DFT results

* low-density amorphous InGaZnO4 (5.24 g/cm³), Ga atom (bonded to 4 O; 3.24 Å from the defect) at an O vacancy holding two H (charge +2; as one H on metal and a hydroxyl; the missing O was bonded to 2 In and 1 Ga; nearest metals Ga at 1.8 Å, In at 2.3 Å, In at 2.4 Å, Ga at 3.2 Å and In at 3.4 Å): LAK on r²SCAN geometries (remark: such values missed their lab check; a learned potential made the glass) quadrupole coupling C_Q of ⁷¹Ga -22.7 MHz
* amorphous indium gallium zinc oxide with an atomic ratio of In:Ga:Zn = 1:3:2, Ga atom (with a share of the trapped electrons; neighbours O at 1.88, 1.89 and 1.90 Å; nearest metal Ga at 2.48 Å; 1.66 Å from the defect) at an O vacancy holding one H (charge -1; as H on metal; the missing O was bonded to 1 In and 2 Ga; nearest metals Ga at 1.5 Å, Ga at 1.7 Å, In at 2.7 Å, Zn at 3.1 Å and In at 3.5 Å): LAK on r²SCAN geometries (remark: such values missed their lab check; a learned potential made the glass; metals trap two of the electrons, and in HSE06 such forms are almost never as stable as charge +1) quadrupole coupling C_Q of ⁷¹Ga -21.3 MHz, field-gradient asymmetry η 0.26